Simulation summary

At the HSE06+D3 level, a two-dimensional crystal of orthorhombic WMoSSe3 in Pmc2_1, orthorhombic (1 ML) (remark: doubtful) shows an electron affinity (EA) of 3.73 eV.
According to DFT-PBEsol, a (11-20) surface slab of KRhF6 (~8 Å thick, outermost F replaced by Cl) has an electron affinity (EA) of 6.50 eV.
According to DFT-r2SCAN, the tetragonal K2NaSbO4(100) surface in I-4, tetragonal (t_film = 15.3 Å) has an electron affinity (EA) of 3.27 eV.
According to HISS, the hexagonal Hf2N2Se(11-20) surface in P6_3/mmc, hexagonal (t_film = 3.6 Å) has an electron affinity (EA) of 4.07 eV.